Computed values

PBEsol gives the (10-10) face of greenockite (CdS) (3.6 Å thick film) a surface energy of 0.32 J/m².
PET-MAD-S 1.6 (machine-learned potential) predicts that PtPdGeSi (0 1 0) [P21/m] (3.6 Å thick film) has a surface energy of 1.01 J/m².
PBE+D3(BJ) gives the (10-10) surface of wurtzite CdSe [P63mc] (3.8 Å film) (remark: doubtful: it includes the strain energy of another functional's geometry) a surface energy of 0.44 J/m².
r²SCAN+rVV10 predicts that the (100) surface of ScTaRu2Si2 [Pmn21] (8.0 Å film) (remark: doubtful: it includes the strain energy of another functional's geometry) has a surface energy of 2.80 J/m².
PBE gives ordered Zr0.5Ti0.5O2 (1 0 0) [Pmn21] (5.9 Å thick film) a surface energy of 0.29 J/m².
PBE gives the (010) surface of Sb4Se3Te3 [C2/m] (8.3 Å film) (remark: doubtful: it includes the strain energy of another functional's geometry) a surface energy of 0.26 J/m².
LDA predicts that TiVC2 (1 1 0) [P4/mmm] (8.4 Å thick film) (remark: doubtful: it includes the strain energy of another functional's geometry) has a surface energy of 1.85 J/m².
PET-OMat-S (machine-learned potential) predicts that CoCuSi2 (1 0 0) [Pmn21] (8.5 Å thick film) has a surface energy of 1.55 J/m².
PBE gives Fe3Ni2 (1 1 0) [C2/m] (7.5 Å thick film) (remark: doubtful: it includes the strain energy of another functional's geometry) a surface energy of 2.76 J/m².
PET-OMat-S (machine-learned potential) gives the (11-20) surface of AlCu [R-3m] (4.2 Å film) a surface energy of 1.32 J/m².
MACE-MPA-0 (machine-learned potential) predicts that Mn2Fe3 (0 0 1) [Fmmm] (9.9 Å thick film) has a surface energy of 2.66 J/m².
LDA gives W3GeSi5 (0 1 0) [Fmm2] (13.8 Å thick film) (remark: doubtful: it includes the strain energy of another functional's geometry) a surface energy of 2.66 J/m².